β-Si3N4 (P63/m), Li on Si's site, charge -3, no free-carrier scattering, 1e20 defects/cm³, averaged over directions by r2SCAN + T-matrix and Boltzmann transport (remark: this method missed its lab check on dopants that give free carriers; this method makes the pure crystal's conductivity far too high) -> lattice thermal conductivity at 300 K with defect scattering from the mass difference only 176 W m⁻¹ K⁻¹
4H-silicon carbide, W_Si defect, 4H phase, k-type Si position, uncharged, 2 unpaired e⁻, defect conc. 1E20/cm3, directional avg. by r2SCAN + T-matrix and Boltzmann transport (remark: this method missed its lab check; leaves out scattering by the defect's spin or reorientation) -> lattice thermal conductivity at 300 K with defect scattering from the mass difference only 142 W m⁻¹ K⁻¹, phonon thermal conductivity at 300 K with defect-induced force-constant changes but no mass difference 258 W m⁻¹ K⁻¹
cubic diamond (carbon), O_C defect, charge state -1, 1 unpaired electron, free-carrier scattering neglected by HSE06 (partly with r2SCAN force constants) + T-matrix and Boltzmann transport (remark: the same calculation in r2SCAN missed its lab check on dopants that give free carriers; leaves out scattering by the defect's spin or reorientation; rough, as its spin state depends on the k-points) -> lattice heat conductivity for 1 × 10¹⁷ defects per cubic centimetre at 300 K 2600 W m⁻¹ K⁻¹, phonon thermal conductivity at 300 K and a defect density of 1 × 10¹⁸ cm⁻³ 2450 W m⁻¹ K⁻¹, phonon thermal conductivity at 300 K and a defect density of 1 × 10¹⁹ cm⁻³ 1750 W m⁻¹ K⁻¹, lattice contribution to the thermal conductivity at 300 K with 1 × 10²⁰ defects per cm³ 774 W m⁻¹ K⁻¹, lattice thermal conductivity (LTC) with 1 × 10^21 defects/cm^3 at T = 300 K 290 W m⁻¹ K⁻¹
α-Al2O3 (R-3c), Nb on Al's site, charge -1, 3 unpaired electrons, no free-carrier scattering, averaged over directions by HSE06 (partly with r2SCAN force constants) + T-matrix and Boltzmann transport (remark: the same calculation in r2SCAN missed its lab check on dopants that give free carriers; the defect's scattering is probably a little low; leaves out scattering by the defect's spin or reorientation) -> lattice heat conductivity for 1 × 10¹⁷ defects per cubic centimetre at 300 K 37.3 W m⁻¹ K⁻¹, phonon thermal conductivity at 300 K and a defect density of 1 × 10¹⁸ cm⁻³ 37.1 W m⁻¹ K⁻¹, phonon thermal conductivity at 300 K and a defect density of 1 × 10¹⁹ cm⁻³ 35.5 W m⁻¹ K⁻¹, lattice contribution to the thermal conductivity at 300 K with 1 × 10²⁰ defects per cm³ 27.3 W m⁻¹ K⁻¹, lattice thermal conductivity (LTC) with 1 × 10^21 defects/cm^3 at T = 300 K 13.5 W m⁻¹ K⁻¹